Compound  Symmetry  Case  Functional  Result
TaVN  P-3m1, no. 164  same cell size and shape as TaNbN  r²SCAN  average nearest-neighbor distance 2.149 Å; average distance from the V site to its 3 nearest neighbors 2.086 Å
Zr2N  P42/mnm  -  WC  DOS near EF (about ±0.2 eV) 0.523 states/eV per atom
Ba2SrMg2As4  C2/m, no. 12  -  r2SCAN+SOC  volume per atom 28.6 Å3/atom
HfTa3Pd2Sb6  Fmm2  -  GGA-PBEsol  compression modulus 136 GPa
PbSi4C4Sn  P3m1, no. 156  -  GGA-PBEsol  E_f 0.19 eV/atom
InO  I4/mmm, no. 139  +2% biaxial strain parallel to (001)  GGA-PBEsol  volume per atom 18.7 Å3/atom
CaYPt2  Amm2, no. 38  -  GGA-PBEsol  volume per atom 21.8 Å3/atom
Ga5P4Sb  I-4m2, no. 119  -  PET-OMAD-S (machine-learned potential)  compression modulus 71 GPa